AcPdTaO6 in P-31c by r2SCAN meta-GGA -> computed smallest direct band-gap energy E_g,dir 2.19 eV, bandgap calculated with spin–orbit coupling (SOC) 2.11 eV